{"formula": "MnAu8", "sg": "I4/mmm", "xc": "DFT-r2SCAN", "mean Bader basin volume (Mn) [Å³]": 11.0, "mean Bader basin volume (Au) [Å³]": 18.1}
{"formula": "Ti2W", "sg": "P-3m1", "xc": "DFT-r2SCAN", "mean Bader basin volume (Ti) [Å³]": 11.6, "mean Bader basin volume (W) [Å³]": 25.7}
{"formula": "YRuF6", "sg": "C2/m", "xc": "DFT-r2SCAN", "mean Bader basin volume (Y) [Å³]": 12.6, "mean Bader basin volume (Ru) [Å³]": 12.4, "mean Bader basin volume (F) [Å³]": 16.3}
{"formula": "ScCu5Zn2", "sg": "P4/mmm", "xc": "DFT-r2SCAN", "mean Bader basin volume (Sc) [Å³]": 10.3, "mean Bader basin volume (Cu) [Å³]": 13.7, "mean Bader basin volume (Zn) [Å³]": 13.6}